Formula  Space group  Method  Result  measured
TaPd  P4/nmm, No. 129  DFT (r2SCAN)  plasma energy 4.94 eV; RMS Fermi velocity 5.62 ×10⁵ m/s; interconnect figure of merit ρλ 12.1 ×10⁻¹⁶ Ω m²; plasma frequency along the direction where it is lowest 3.73 eV; maximum plasma energy ħω_p 5.44 eV; ρλ product along the best axis 10.0 ×10⁻¹⁶ Ω m²  -
Hg₂Mo₂TeO₉  P2₁/c, No. 14  DFT (r2SCAN)  zz component of the Te electric-field-gradient tensor in its principal axis system -50.5 ×10²¹ V/m²; asymmetry parameter of the electric field gradient at Te 0.33  -
ZnInMoF₆  P312, No. 149  r2SCAN+U  logarithmic derivative of the magnetic moment with respect to volume 0.00; hydrostatic bulk modulus 34.2 GPa  -
wurtzite zinc(II) sulfide  -  GW (G0W0 from r2SCAN)  calculated direct band gap 3.77 eV; VBM quasiparticle weight Z 0.78; Z(CBM) 0.82; calculated energy gap including spin-orbit interaction 3.75 eV; calculated lowest direct bandgap including spin-orbit interaction 3.75 eV  band gap 3.91 eV (2H, 2 K, gap at Gamma)